First-principles data

compound & space group & case & theory & remark & step dipole moment per period (positive if it lowers the work function) [D] \\
\hline
CoSi2 & - & {100}-microfaceted close-packed step (A step) on the (111) surface, fluorite structure, unreconstructed, full Si-Co-Si trilayer termination, stoichiometric single-layer step on vicinal (223), terrace width 15.2 Å, second most stable edge in PBEsol at midpoint chemical potentials, lowest-coordinated edge atom 5-fold Si & LDA on rescaled PBEsol geometries & such dipoles came out smaller than the few measured ones & 0.240 \\
Ti & P6_3/mmc & open [1-100] step on the (0001) surface, vicinal (11-24), 2.9 Å terraces, step height 1 ML, no reconstruction, avg. of 2 alternating steps & r2SCAN+rVV10 on rescaled PBEsol geometries & run without spin, though a magnetic state lies lower; such dipoles came out smaller than the few measured ones & 0.638 \\
Ag & Fm-3m & [001]-oriented step edge on the (110) face, no reconstruction, monolayer-high, from the (650) vicinal surface with 15.8 Å wide terraces & r2SCAN+rVV10 on rescaled PBEsol geometries & rough, as it depends on the slab's thickness; such dipoles came out smaller than the few measured ones & 0.072 \\
Cu & Fm-3m & {100}-microfaceted close-packed step (A step) on the (111) surface, no reconstruction, monolayer-high, from the (223) vicinal surface with 10.2 Å wide terraces & RPBE on rescaled PBEsol geometries & such dipoles came out smaller than the few measured ones & 0.118 \\
Mo & Im-3m & [1-11]-oriented step edge on the (110) face, no reconstruction, monolayer-high, from the (6 5 -1) vicinal surface with 14.1 Å wide terraces & DFT (PBEsol) & such dipoles came out smaller than the few measured ones & 0.159 \\
W & Im-3m & [001]-oriented step edge on the (110) face, no reconstruction, monolayer-high, from the (210) vicinal surface with 6.7 Å wide terraces & RPBE on rescaled PBEsol geometries & such dipoles came out smaller than the few measured ones & 0.309 \\
NiAl & Pm-3m & step along [1-10] on the (110) surface, unreconstructed, one layer high, from the vicinal (3 3 -1) surface with terraces 8.6 Å wide, second lowest-energy edge termination in PBEsol at midway chemical potentials, whose least coordinated atom is Ni with 7 neighbours, with 0.5 fewer Al atoms per period than the crystal and its terraces would have & r2SCAN+rVV10 on rescaled PBEsol geometries & rough, as it depends on the slab's thickness; such dipoles came out smaller than the few measured ones & 0.132 \\
Ru & P63/mmc & open step along [1-100] on the (0001) surface, unreconstructed, one layer high, from the vicinal (11-26) surface with terraces 4.0 Å wide, mean of two alternating steps & r2SCAN+rVV10 on rescaled PBEsol geometries & run without spin, though a magnetic state lies lower; such dipoles came out smaller than the few measured ones & 0.364 \\